Calculations on LiSm3SiS7 (space group P63, no. 173) with HSE06 hybrid DFT (remark: 4f levels left out) yield a calculated least direct gap of 2.93 eV.

Calculations on CaHgSi (space group F-43m, no. 216) with HSE06 hybrid DFT yield a calculated least direct gap of 0.36 eV.

With HSE06 hybrid DFT, we obtain for LaSbS4 (space group Pc, no. 7) a calculated least direct gap of 1.05 eV, a density of 4.69 g/cm³ and an energy above competing phases of 80 meV/atom.

With HSE06 hybrid DFT, we obtain for TmOsH5 (space group Cmcm, no. 63) (remark: 4f levels left out) a calculated least direct gap of 2.65 eV.

With r2SCAN+U, we obtain for KMoO2 (space group R-3m, no. 166) a calculated least direct gap of 3.62 eV.

With HSE06 hybrid DFT, we obtain for Mn2AsF (space group I212121, no. 24) a calculated least direct gap of 0.55 eV.

With HSE06 hybrid DFT, we obtain for Ba2La2Nd2Mg3HfTa2O18 (space group P-1, no. 2) (remark: 4f levels left out) a calculated least direct gap of 5.68 eV.

Calculations on Na2Ge3P3 (space group C2/m, no. 12) with r2SCANh yield a calculated least direct gap of 2.08 eV, a density of 3.07 g/cm³ and an energy above competing phases of 38 meV/atom.

Calculations on CuAlS2 (space group P21, no. 4) with HSE06 hybrid DFT yield a calculated least direct gap of 3.20 eV, a density of 3.35 g/cm³ and an energy above competing phases of 40 meV/atom. In experiments on CuAlS2 (I-42d), the density is 3.45 g/cm³. In experiments on CuAlS2 (chalcopyrite, I-42d), the band gap is 3.5 eV.

Calculations on KBa3VSb4 (space group P-43n, no. 218) with HSE06 hybrid DFT yield a calculated least direct gap of 1.10 eV.

With HSE06 hybrid DFT, we obtain for KSbTe2 (space group R-3m, no. 166) a calculated least direct gap of 1.66 eV and a calculated band gap with spin-orbit coupling of 1.03 eV.

With HSE06 hybrid DFT, we obtain for Cd2ZnO3 (space group Imm2, no. 44) a calculated least direct gap of 1.26 eV.

Calculations on ScGeSbTe4 (space group Pnma, no. 62) with HSE06 hybrid DFT yield a calculated least direct gap of 0.73 eV.

Calculations on Mg3H4O (space group R-3m) with HSE06 hybrid DFT yield a calculated least direct gap of 5.29 eV.

Calculations on Sr2Bi2CuTi3O12 (space group C2, no. 5) with HSE06 hybrid DFT yield a calculated least direct gap of 3.51 eV.

Calculations on MgBeS2 (space group I-42d, no. 122) with HSE06 hybrid DFT yield a calculated least direct gap of 4.18 eV.

With HSEsol, we obtain for HfSi (space group F-43m, no. 216) a calculated least direct gap of 0.44 eV, a calculated band gap with spin-orbit coupling of 0.34 eV, a density of 6.29 g/cm³ and an energy above competing phases of 1506 meV/atom. In experiments on HfSi (FeB type, Pnma), the density is 10.27 g/cm³.

With HSE06 hybrid DFT, we obtain for BeAlON (space group R3m, no. 160) a calculated least direct gap of 5.70 eV, a density of 3.08 g/cm³ and an energy above competing phases of 192 meV/atom.

With HSE06 hybrid DFT, we obtain for TlBiHf2(BO3)4 (space group R-3) a calculated least direct gap of 4.95 eV and a calculated band gap with spin-orbit coupling of 3.93 eV.

With HSE06 hybrid DFT, we obtain for SrB2O4 (space group Pccn, no. 56) a calculated least direct gap of 7.38 eV.

Calculations on MgI2 (space group P42/mnm, no. 136) with HSE06 hybrid DFT yield a calculated least direct gap of 3.17 eV, a calculated band gap with spin-orbit coupling of 3.06 eV, a density of 4.36 g/cm³ and an energy above competing phases of 81 meV/atom. Experimentally, MgI2 (hexagonal, P-3m1) has a density of 4.43 g/cm³.

Calculations on Cs2NaCdBiTe (space group Pmc21, no. 26) with HSE06 hybrid DFT yield a calculated least direct gap of 1.10 eV.

Calculations on GeOCl2 (space group Pna21) with HSE06 hybrid DFT yield a calculated least direct gap of 5.95 eV, a density of 2.05 g/cm³ and an energy above competing phases of 7 meV/atom.

Calculations on K2ZnV2O7 (space group P42/mnm, no. 136) with HSE06 hybrid DFT yield a calculated least direct gap of 4.92 eV.